Simulation summary

[r²SCAN] CaCuN (P42/mmc, tetragonal): rigidity modulus = 53.4 GPa, Young's modulus (Y) = 137 GPa, Poisson ratio (ν) = 0.28, calculated density = 4.30 g/cm^3, bulk modulus B = 98.7 GPa, A^U = 1.1
[r²SCAN] MgRu4Si3 (P4/mmm, tetragonal): real part of the relative permittivity at 633 nm = 6.3, imaginary part of the relative permittivity at 633 nm = 5.3
[r²SCAN] LiY2MnS5 (Cmc21, orthorhombic): NN Mn–S separation = 2.33 Å, NN Li–S separation = 2.36 Å, NN Y–S separation = 2.77 Å
[r²SCAN] RhPdAs (F-43m, cubic): CIELAB lightness L* = 73, CIE 1976 a* coordinate = 9, yellowness (b*) = 9, C* (CIELAB color) = 13